According to SCAN+rVV10, Co1 Ir1 Ta10 [C2/m, #12] (remark: doubtful: it includes the strain energy of another functional's geometry) has a mixing enthalpy with respect to Cmmm Ta5Ir and Cmmm Ta5Co of 2.711 meV per atom.